Simulation summary

compound; space group; functional; result
ordered Ta0.5Nb0.5As2; P1; PET-OMat-S (machine-learned potential); "GH 79.09 GPa; VRH-averaged elastic modulus E 193.2 GPa; ν_VRH 0.221; longitudinal wave speed cL in a polycrystal 5.069 km/s; transverse acoustic velocity vT in polycrystalline form 3.033 km/s; Debye temperature (elastic) 378.1 K"
InGa2As2Sb; Imm2; MACE-MPA-0 (machine-learned potential); "GH 23.47 GPa; VRH-averaged elastic modulus E 60.67 GPa; ν_VRH 0.293; empirically predicted hardness HV 3.544 GPa; longitudinal wave speed cL in a polycrystal 3.897 km/s; transverse acoustic velocity vT in polycrystalline form 2.110 km/s"
Ti6Co7; R-3m; MACE-MPA-0 (machine-learned potential); "GH 52.96 GPa; VRH-averaged elastic modulus E 143.5 GPa; c11 255.6 GPa; c12 119.6 GPa; c13 126.3 GPa; c33 232.4 GPa"
BaCaSnAsP; Cmc21; MACE-MPA-0 (machine-learned potential); "GH 16.69 GPa; VRH-averaged elastic modulus E 43.25 GPa; frequency of the highest optical mode at Γ in the computed cell 227.0 cm-1; mixing enthalpy with respect to Cmc21 BaCaSnAs2 and Cmc21 BaCaSnP2 14.21 meV/atom; ν_VRH 0.296; longitudinal wave speed cL in a polycrystal 3.584 km/s"